Simulation summary

crystal	symmetry	method	remark	mixing enthalpy with respect to R-3c YAlO3 and R-3c LuAlO3 [meV atom⁻¹]
YLuAl2O6	R32, no. 155	r2SCAN	doubtful: it includes the strain energy of another functional's geometry	0.770